AgAsBr<sub>4</sub> (space group C2/m) was studied in PBE+D3 (remark: doubtful: it includes the strain energy of another functional's geometry), where its formation energy per atom equals -0.55 eV/atom.
Within r²SCAN, full-Heusler TiCo<sub>2</sub>Sn is found to have a density of states within about 0.2 eV of the Fermi energy of 0.215 states/eV per atom, a mean Fermi velocity ⟨v<sub>F</sub>⟩ of 4.388 10⁵ m/s, a spin polarization P close to the Fermi level of 98.87 %, an arithmetic mean of the Voigt and Reuss shear moduli of 91.35 GPa, a Young's modulus E in the Hill approximation of 232.8 GPa and a C11 of 259.7 GPa.
Within r²SCAN, CsCdAs3O6 (space group R3) is found to have a cell volume per atom of 20.1 Å³/atom.
Within WC, CoAl3Cu2 (space group P4mm) (at 1.5 GPa) is found to have a density of states within about 0.2 eV of the Fermi energy of 0.482 states/eV per atom.
Hf<sub>2</sub>TiVN<sub>4</sub> (space group P4mm) (-2.4% uniaxial strain along [100]) was studied in r²SCAN, where its density of states within about 0.2 eV of the Fermi energy equals 0.485 states/eV per atom, its ΔE vs. the undeformed cell equals 8.969 meV per atom and its uniaxial stress (+ tensile, − compressive) equals -10.98 GPa.
Ag4VO4 (space group I-4) (+1% biaxial strain in the (100) plane, other dimensions held) was studied in GGA-PBEsol (remark: doubtful), where its density of states within about 0.2 eV of the Fermi energy equals 0.227 states/eV per atom.
Within EAM (force field), Fe<sub>3</sub>Co<sub>2</sub>Ni (space group P4/mmm) is found to have a C44 of 120.2 GPa.
LuIn<sub>3</sub> (space group Pm-3m) was studied in PET-OMAD-S (machine-learned potential), where its arithmetic mean of the Voigt and Reuss shear moduli equals 19.61 GPa, its Young's modulus E in the Hill approximation equals 53.28 GPa, its C11 equals 80.59 GPa, its C12 equals 53.88 GPa, its C44 equals 25.37 GPa and its Poisson's ratio (Voigt–Reuss–Hill average) equals 0.358.
ordered TiGe<sub>0.5</sub>Si<sub>1.5</sub> (space group C2) (+2.25% shear strain between [100] and [010]) was studied in GGA-PBE, where its mean NN distance equals 2.566 Å, its minimum distance from Ge to its nearest neighbors equals 2.570 Å and its longest Ge bond length in the first coordination shell equals 2.857 Å.
15R-SiC (+0.75% biaxial strain in the (0001) plane) was studied in GGA-PBEsol, where its calculated band gap E<sub>g</sub> equals 1.81 eV. Experiment gives unstrained SiC (15R, R3m) a band gap of 3.0 eV (indirect).
Within revPBE, ordered Hg<sub>3</sub>P<sub>0.5</sub>As<sub>0.5</sub> (space group P-6m2) is found to have a density of states within about 0.2 eV of the Fermi energy of 0.469 states/eV per atom.
Ag<sub>2</sub>NiSn (space group P4/nmm) (+3% biaxial strain in the (110) plane) was studied in r²SCAN (remark: doubtful), where its ΔE vs. the undeformed cell equals 9.959 meV per atom.